{"formula": "gaseous CBrI3", "case": "name: bromotriiodomethane", "xc": "ωB97M-V without VV10//ωB97X-D3(BJ)", "dipole moment [D]": 0.30}
{"formula": "an isolated pair of neutral Ca and Xe atoms", "case": "lowest electronic state found, positive if the Xe end is positive", "xc": "scalar-relativistic r2SCAN", "dipole moment (1.2 Å apart) [D]": 1.15, "dipole moment (1.3 Å apart) [D]": -0.18, "dipole moment (1.4 Å apart) [D]": -0.96, "dipole moment (1.5 Å apart) [D]": -2.04, "dipole moment (1.6 Å apart) [D]": -1.50, "dipole moment (1.8 Å apart) [D]": -0.11}
{"formula": "gaseous Hacnac", "case": "name: 4-methylamino-3-penten-2-one", "xc": "ωB97M-V without VV10//ωB97X-D3(BJ)", "dipole moment [D]": 3.54, "mean static electronic polarizability [Å³]": 14.1}
{"formula": "gaseous AlMe2(SiCl3)", "case": "name: dimethyl(trichlorosilyl)aluminium", "xc": "ωB97M-V without VV10//ωB97X-D3(BJ)", "dipole moment [D]": 3.33}
{"formula": "gaseous Ag(dmp)", "case": "dmp: 3-dimethylaminopropyl", "xc": "PBE0-D3(BJ)", "dipole moment [D]": 2.39, "HOMO energy [eV]": -5.14, "theoretical HOMO-LUMO gap [eV]": 3.71, "zero-point energy [kJ/mol]": 436.6, "standard entropy at 298 K [J/(mol K)]": 401, "harmonic wavenumber of the strongest infrared band [cm-1]": 2952}
{"formula": "gaseous SiF3O", "case": "name: trifluorosiloxy radical", "xc": "ωB97M-V without VV10//ωB97X-D3(BJ)", "dipole moment [D]": 0.13}
{"formula": "gaseous Rh(C2H4)2(acac)", "case": "acac: acetylacetonate", "xc": "PBE0-D3(BJ)", "dipole moment [D]": 1.60, "HOMO energy [eV]": -5.96, "theoretical HOMO-LUMO gap [eV]": 4.79, "zero-point energy [kJ/mol]": 585.3, "standard entropy at 298 K [J/(mol K)]": 488}
{"formula": "gaseous YCl3(OH2)", "case": "name: aquatrichloroyttrium", "xc": "ωB97M-V without VV10//ωB97X-D3(BJ)", "dipole moment [D]": 4.77}